famatinite-type Cu3AsSe4, under uniaxial strain of -1.5% in the [100] direction / GGA-PBE / near-Fermi-level density of states (DOS, window half-width ≈ 0.2 eV): 0.386 states/eV per atom / strain energy: 0.679 meV/atom / longitudinal stress in uniaxial tension (+) or compression (−): -0.621 GPa
Pt2AgCu3 (Pm) / revPBE / near-Fermi-level density of states (DOS, window half-width ≈ 0.2 eV): 0.360 states/eV per atom
Ge3C (P3m1), under biaxial strain of +0.8% in the (0001) plane / LDA / near-Fermi-level density of states (DOS, window half-width ≈ 0.2 eV): 0.190 states/eV per atom
NbSiC2 (P3m1) / GGA-PBEsol / near-Fermi-level density of states (DOS, window half-width ≈ 0.2 eV): 0.385 states/eV per atom